At the OFR2 level, V3Rh5 [Amm2, No. 38] shows an average DOS within approximately ±0.4 eV of the Fermi level of 1.008 states/eV per atom.